We ran HSE06 on r2SCAN geometries on a Zn atom (bonded to 4 O; 2.37 Å from the defect) at interstitial H (charge -1; as H on metal; nearest metals Ga at 1.6 Å, Zn at 2.4 Å, Zn at 2.4 Å, Zn at 2.8 Å and In at 3.0 Å) in amorphous InGaZnO4 of low density (5.24 g/cm³) (remark: such values missed their lab check; a learned potential made the glass; usually not the lowest form at this charge) and found that its C_Q(⁶⁷Zn) is -25.2 MHz.